## CuZn2O3 (Pm)
DFT-r2SCAN results
atomic volume: 11.3 Å³/atom

## PdZrB (Pnma, #62)
DFT-r2SCAN results
atomic volume: 14.0 Å³/atom